Calculated properties

Within HSE12, 3R-niobium diselenide (space group R3m) is found to have a D(E) averaged from about 0.4 eV below to about 0.4 eV above EF of 0.577 states/eV per atom.
Within DFT-LDA, orthorhombic LaYIr2Zn (space group Pmmm) ((1+1) SL) is found to have a D(E) averaged from about 0.4 eV below to about 0.4 eV above EF of 0.599 states/eV per atom.